| Crystal | Space group | Case | Method | Remark | Result |
|---|---|---|---|---|---|
| a-InGaZnO₄ (low density, 4.75 g/cc) | - | O atom (neighbours Zn at 1.90 Å (which has 4 O), In at 2.07 Å (5 O), In at 2.08 Å (4 O); 2.48 Å from the defect) at an O vacancy holding two H (charge +1; as two H on metals; the missing O was bonded to 2 In and 1 Ga; nearest metals Ga at 1.7 Å, In at 2.0 Å, In at 2.4 Å, Ga at 3.3 Å and Zn at 3.9 Å) | HSE06 on r2SCAN geometries | a learned potential made the glass; the structure isn't a minimum in HSE06; this form is never the stable one in HSE06 | isotropic ¹⁷O hyperfine coupling -35.7 MHz; principal ¹⁷O hyperfine value (smallest in size) -27.1 MHz; principal ¹⁷O hyperfine value (middle in size) -27.8 MHz; principal ¹⁷O hyperfine value (largest in size) -52.3 MHz |
| Cl-Si(100) surface (2×1, 1 Cl on each dimer atom) | - | etch step (*Si)2(*SiCl)SiCl + Br2(g) → (*Si)2SiBrCl + *SiBrCl (Br2 breaking the Si-Si dimer bond), 1.18 nm² surface cell | transition-state theory on RPBE//r2SCAN+rVV10 | r2SCAN+rVV10 missed its lab check on barriers; a lower path may exist | log10 of the rate of crossing the barrier in s⁻¹ (from the gas at 1 Torr, per free site, 25 °C) -21.6; log10 of the rate of crossing the barrier in s⁻¹ (from the gas at 1 Torr, per free site, 250 °C) -11.4; log10 of the rate of crossing the barrier in s⁻¹ (from the gas at 1 Torr, per free site, 600 °C) -5.9 |
| pair of neutral Ca and Zn atoms in vacuum | - | lowest-energy spin-unrestricted solution found | scalar-relativistic r2SCAN | - | expectation value of S² (0.5 Å apart) 2.02; expectation value of S² (0.6 Å apart) 2.01; expectation value of S² (0.7 Å apart) 2.01; expectation value of S² (0.8 Å apart) 2.01; expectation value of S² (0.9 Å apart) 2.01; expectation value of S² (1 Å apart) 2.01 |
| Al₃Ru₂ | I4/mmm | V_Al–Cl complex, most stable Al vacancy site, Cl with 4 Ru and 5 Al neighbors | r²SCAN | rough, from a coarse k-mesh | relaxation volume 2.6 Å³ |
| rhombohedral AlF₃ | - | B_Al | DD-RSH-CAM | - | highest stable charge 2 e; lowest stable charge -2 e |
| Cl-atom loss on electron ionization of gaseous Al(SiH₃)Cl (products: Al(SiH₃)⁺ + Cl + 2 e⁻) | - | - | PBE0-D3(BJ)//ωB97X-D3(BJ) | not checked against measurements | thermochemical threshold energy at 0 K 11.21 eV |
| the gas-phase dissociative electron attachment e⁻ + Se2 → Se⁻ + Se | - | parent molecule: diselenium | PBE0-D3(BJ)//ωB97X-D3(BJ) | not checked against measurements | thermochemical threshold energy at 0 K 1.52 eV |
| decomposition AlBr₂Cl* → AlBrCl* + Br* over Al-terminated γ-TiAl(110) | - | - | r2SCAN+rVV10//rev-vdW-DF2 | this method puts whole depositions too far uphill; the slab's lower magnetic state isn't used | reaction energy (each species adsorbed separately) 0.11 eV |
| (101̄0) face of AlN with no preadsorbed species | - | etch step *NH + HBr(g) → Br (on 1 Al) + *NH-H (HBr splitting its H-Br bond; once the site has reacted with 1 HBr), 0.93 nm² surface cell | r2SCAN+rVV10 | charges from the smooth valence density | Bader charge of the reacting Al atom at the transition state 2.38 e; Bader charge of the reacting N atom at the transition state -2.00 e; Bader charge of the reacting Br atom at the transition state -0.40 e; Bader charge of the reacting H atom at the transition state 0.28 e |
| Si substituting for Al at the coincidence interface of NiAl(110) with O-terminated α-quartz SiO2(0001) | - | one solute atom per 1.74 nm², matched at 15:8 surface cells, rotated by 30°, SiO2 strained by 2.9% and 0.8% | RPBE | the same calculation in r2SCAN missed its lab check; an idealized interface, with no sites tried inside the SiO2; the partner has distorted; the conductor would break within itself first; the fracture surfaces are metastable; the bare oxygen-rich face may have a lower form | Rice-Wang change in the work of separation per solute atom (negative if embrittling) (solute on the NiAl fracture surface) 0.01 eV |
| gaseous ZnCl(NiPr2)⁻ | - | doublet, anion of: chloro(diisopropylamido)zinc | ωB97X-D3(BJ) | - | Hirshfeld charge on the Zn atom 0.10 e; Hirshfeld charge on the Cl atom -0.49 e; Hirshfeld charge on the diisopropylamido ligand -0.62 e; Hirshfeld spin population on the Zn atom 0.73; Hirshfeld spin population on the Cl atom 0.09; Hirshfeld spin population on the diisopropylamido ligand 0.18 |
| an isolated pair of neutral Kr and Pd atoms | - | lowest electronic state found, relative to the separate atoms | scalar-relativistic Hartree-Fock | not checked against measurements | interaction energy (1.3 Å apart) 50.18 eV; interaction energy (1.4 Å apart) 33.01 eV; interaction energy (1.5 Å apart) 21.79 eV; interaction energy (1.6 Å apart) 14.37 eV; interaction energy (1.8 Å apart) 6.215 eV; interaction energy (2 Å apart) 2.713 eV |